Simulation summary

HfPtGe(210) [Pnma] by RPBE -> DFT-RPBE CO adsorption energy -1.013 eV
Pt4Cu3Si [I4/mmm], (114) surface by RPBE -> DFT-RPBE CO adsorption energy -1.37 eV
Tm2PdAs(100) [P21/m] by RPBE -> DFT-RPBE CO adsorption energy -0.89 eV
NbNiSi(011) [Pnma] by RPBE -> DFT-RPBE CO adsorption energy -1.67 eV
YPd5Te [P4/mmm], (001) surface, slab: large by RPBE -> DFT-RPBE CO adsorption energy -0.777 eV
Mg4Rh7As6(111) [Im-3m] by RPBE -> DFT-RPBE CO adsorption energy -1.18 eV
CuSn2Sb3 [Cc] by RPBE (remark: relaxed again to a volume 9% larger than its try's) -> DFT-RPBE CO adsorption energy -0.59 eV, DFT-RPBE adsorption energy of CO relative to that of COOH -0.36 eV
Sc5Te4 [I4/m], (110) surface by RPBE -> DFT-RPBE CO adsorption energy -0.83 eV
KSnAs(10-10) [P63mc] by RPBE (remark: relaxed again to a volume 11% larger than its try's) -> DFT-RPBE CO adsorption energy -0.12 eV
Hf2Zr3N4(0001) [P-3m1], slab: large by RPBE -> DFT-RPBE CO adsorption energy -2.889 eV
Hf3Al [P63/mmc], (20-21) surface, slab: large by RPBE -> DFT-RPBE CO adsorption energy -3.266 eV